Calculated properties

crystal; system; method; remark; result
Si(001) 2×1 surface without co-adsorbates; "reaction SiHCl* → Si* + HCl(g) (elimination from an adsorbed fragment; the group's Cl leaves with one of its own H atoms) bridging the two atoms of one dimer (Si and Si), surface cell area 2.36 nm²"; r2SCAN+rVV10; "its electronic state is in doubt; the saddle covers only part of the step"; zero-point correction to the activation barrier -0.04 eV
amorphous SiO2 with an OH coverage of 4.1 nm⁻²; "etch step (*O)2SiF2 + HCl(g) → (*O)SiClF2 + *OH (HCl breaking the Si-O back bond; once the site has reacted with 1 HF), Si site with initial d(Si–F) = 1.57, 1.58 Å and d(Si–O) = 1.59, 1.61 Å, 1.45 nm² supercell"; r2SCAN+rVV10; "one patch of a glass that a learned potential made; one site of one small amorphous model; the surface is metastable, as it has a lower form"; "zero-point correction to the activation barrier (from the adsorbed state) -0.02 eV; zero-point correction to the transition-state energy (relative to the separated reactants) 0.03 eV; zero-point correction to the adsorption energy before reaction 0.05 eV; zero-point correction to the reaction energy (from the separated reactants to the product) 0.12 eV"